Y₆GeSe₃S₂ (space group C2/m) was studied in DFT-r2SCAN, where its resistivity × MFP, worst axis equals 26.2 ×10⁻¹⁶ Ω m².
AgS (space group Cmcm) was studied in DFT-r2SCAN, where its avg. Bader vol. (Ag) equals 21.1 Å³ and its avg. Bader vol. (S) equals 22.8 Å³.
MnVP (space group P-62m) was studied in DFT-r2SCAN, where its net magnetic moment μ equals 0.2 Bohr magnetons per atom.
AlCaIO₆ (space group P-31c) was studied in r2SCAN+SOC, where its spin-orbit-induced spin splitting in the valence band equals 0.00 meV, its valence-band linear Rashba/Dresselhaus spin-splitting coefficient equals 0.00 eV Å, its conduction band spin-splitting energy equals 0.00 meV and its conduction-band spin-splitting coefficient α equals 0.00 eV Å.
Within DFT-r2SCAN, MnAl (space group Pnma) is found to have a resistivity × MFP, worst axis of 19.4 ×10⁻¹⁶ Ω m² and a degree of transport spin polarisation of 61 %.
HgAg₂I₃Br (space group Cm) was studied in r2SCAN+rVV10 shifted to the HSE06 gap, where its real part of the refractive index at 589 nm with the electric field 33° off the a axis equals 2.37, its RI at 589 nm (32° from the c axis) equals 2.51 and its RI at 589 nm (along b) equals 2.63.
C₁₆H₁₂Cl₄CuN₂O₅ (space group P-1) was studied in r2SCAN+rVV10, where its fully spin-polarised energy range at the top of the valence band equals 0.06 eV and its CBM offset between the two spin channels equals 0.71 eV.
Within DFT-r2SCAN, Al₃Ga₂Ba₃ (space group Cmcm) is found to have an ε2^inter(0.5 eV) of 35, an ε2^inter(0.75 eV) of 21, an ε2^inter(1 eV) of 20, an ε2^inter(1.25 eV) of 17, an ε2^inter(1.5 eV) of 17 and an ε2^inter(2 eV) of 17.
Within r2SCAN shifted to the HSE06 gap, ZrCuAgSe₃ (space group P2₁/m) is found to have a calculated blueshift of the absorption onset from the bandgap of 0.46 eV, an energy at which direct absorption first reaches 10 per micrometre of 2.09 eV, a 589 nm absorption coefficient due to k-conserving transitions of 10 per μm and an ideal solar cell efficiency η (thickness L = 0.5 μm, direct absorption) of 20.4 %.
Within DFT-r2SCAN, Sn₃Pd₂Ca₂ (space group C2/m) is found to have an ε2^inter(0.5 eV) of 45, an ε2^inter(0.75 eV) of 38, an ε2^inter(1 eV) of 25, an ε2^inter(1.25 eV) of 21, an ε2^inter(1.5 eV) of 21 and an ε2^inter(2 eV) of 17.
AuPd₄Sr₂Ge₃ (space group P-4m2) was studied in DFT-r2SCAN, where its ε2^inter(0.5 eV) equals 68, its ε2^inter(0.75 eV) equals 46, its ε2^inter(1 eV) equals 32, its ε2^inter(1.25 eV) equals 21, its ε2^inter(1.5 eV) equals 17 and its ε2^inter(2 eV) equals 9.3.
C₁₃H₁₂N₂O₄S₂ (space group P-1) was studied in r2SCAN+rVV10, where its 2p orbital population per C atom (occupied states) equals 2.6, its occupied C 2p band centre relative to the VBM equals -5.58 eV, its 1s orbital population per H atom (occupied states) equals 0.7, its occupied H 1s band centre relative to the VBM equals -6.00 eV, its 2p orbital population per O atom (occupied states) equals 4.3 and its occupied O 2p band centre relative to the VBM equals -4.88 eV.
Mg₅CaSr₂ (space group I4/mmm) was studied in DFT-r2SCAN, where its ε2^inter(0.5 eV) equals 65, its ε2^inter(0.75 eV) equals 29, its ε2^inter(1 eV) equals 22, its ε2^inter(1.25 eV) equals 22, its ε2^inter(1.5 eV) equals 16 and its ε2^inter(2 eV) equals 11.
VMg₂Ac₃O₉ (space group P-3m1) was studied in DFT-HSE06, where its calculated energy gap equals 2.5 eV.
ZnNa₆Si₂ (space group C2/m) was studied in DFT-r2SCAN, where its electron DOS mass mde equals 0.61 m₀, its conduction band effective density of states Nc at room temperature equals 1.2e+19 cm⁻³, its spacing of the two lowest CBs equals 0.77 eV, its hole mass equals 0.58 m₀, its effective hole mass for density of states calculations equals 1.3 m₀ and its effective density of states in the valence band at room temperature equals 3.7e+19 cm⁻³.
Y3Cu2Ga7 (space group R-3m) was studied in DFT-r2SCAN, where its color coordinate L* equals 82, its colour parameter a* equals 2, its yellowness (b*) equals -2 and its colour coordinate C* (CIELAB) equals 2.